DFT results

Compound & Symmetry & System & Functional & Remark & Formation energy E$_{f}$ [eV] \\
\hline
Ga2BiSe4 & P4/nnc & neutral Ga vacancy (site 1 of 2), 28-atom cell, from the pure elements & PET-OMat-S (machine-learned potential) & - & 4.2 \\
TlInN$_{2}$ & P3m1 & neutral Tl on the In site (Tl$_{In}$) (site 2 of 2), vs. pure elements, 32 atoms/cell & PBE+D3(BJ) & doubtful: it includes the strain energy of another functional's geometry & 1.7 \\
calcite-type GaBO$_{3}$ & - & neutral B on the Ga site (B$_{Ga}$), vs. pure elements, 40 atoms/cell & MACE-MPA-0 (machine-learned potential) & - & 1.8 \\
In$_{6}$P$_{5}$Sb & P1 & neutral vacant In site (Va$_{In}$) (site 6 of 6), vs. pure elements, 36 atoms/cell & GGA-PBEsol & - & 3.7 \\
TiSnS$_{4}$ & P$\bar{3}$m1 & neutral vacant S site (Va$_{S}$) (next to 3 Ti), vs. pure elements, 24 atoms/cell & LDA & doubtful: it includes the strain energy of another functional's geometry & 2.7 \\
ordered MgGe$_{0.5}$Si$_{0.5}$O$_{3}$ & R3 & neutral vacant Ge site (Va$_{Ge}$), vs. pure elements, 40 atoms/cell & vdW-DF2 & doubtful: it includes the strain energy of another functional's geometry & 8.2 \\
Al$_{12}$P$_{9}$Sb$_{2}$As & Cm & neutral vacant P site (Va$_{P}$) (site 4 of 6), vs. pure elements, 24 atoms/cell & GGA-PBE & doubtful & 4.1 \\
SnPtS$_{2}$Te$_{2}$ & Cm & neutral vacant Pt site (Va$_{Pt}$), vs. pure elements, 24 atoms/cell & PET-OMat-S+D3(BJ) (machine-learned potential) & - & 1.9 \\